Calculated properties

r2SCAN+rVV10 gives ordered Cd0.5Zn0.5Cl2 [Fd-3m] a formation energy per atom of -1.16 eV per atom.

DFT-r2SCAN predicts that SrC6 [R-3m] has a formation energy per atom of -0.08 eV per atom.

DFT-r2SCAN predicts that Cs7Co2Cl6F5 [P4/mmm] has a formation energy per atom of -2.23 eV per atom.

DFT-r2SCAN predicts that Rb2TlAlF6 [Fm-3m] has a formation energy per atom of -3.18 eV per atom.